Compound  Symmetry  System  Theory  Remark  Result
Ta3Si2  P4/mbm  neutral H interstitial, 30-atom cell, Si-rich  DFT-LDA  doubtful: it includes the strain energy of another functional's geometry  energy of formation -0.17 eV
monoclinic Mg2ZnCd2HgTe6  Cm, monoclinic  -  r²SCAN  -  E_form -0.65 eV atom⁻¹
cubic Cs2LiYI6  Fm-3m, cubic  neutral Cs vacancy, 40-atom supercell  DFT-LDA  doubtful  net spin magnetisation per cell 0.001 Bohr magnetons; maximum site-projected spin moment 0.000 Bohr magnetons
MoN  P63/mmc  Na substituting for Mo (site 1 of 2), 25% Na  MS-B86bl  -  DOS within ~0.4 eV of EF 0.180 states/eV per atom